Calculations on the etch step (*Si)3Si• + BCl3(g) → (*Si)3SiCl + BCl2(g) (the dangling bond taking Cl from BCl3) on Si(111), with one F on each top Si atom (1.15 nm² cell) with r²SCAN+rVV10 yield a bond length of the newly formed Si–Cl bond in the product state of 2.06 angstrom.
With r²SCAN+rVV10, we obtain for the etch step (*N)2(*NH)SiF + HCl(g) → (*N)2SiClF···*NH2 (HCl adding across the Si-N back bond (to *NH)) on (0001) face of beta-Si3N4 carrying 6.0 OH and 6.0 NH groups per square nanometer (1.50 nm² cell) (remark: the surface is metastable, as it has a lower form) a d(Si–Cl) of the new bond in the product of 2.33 angstrom and a d(N–H) of the new bond in the product of 1.03 angstrom.